Experimentally, AlAs (F-43m) has a shear modulus of 42.4 GPa and a Young's modulus of 116 GPa. We ran PET-OMAD-S (machine-learned potential) on wurtzite AlAs (P63mc, No. 186) and found that its shear modulus (Hill average) is 35.32 GPa, its Young's modulus (Hill average) is 90.76 GPa, its elastic constant C11 is 121.9 GPa, its elastic constant C12 is 52.88 GPa, its elastic constant C13 is 35.54 GPa and its elastic constant C33 is 141.2 GPa.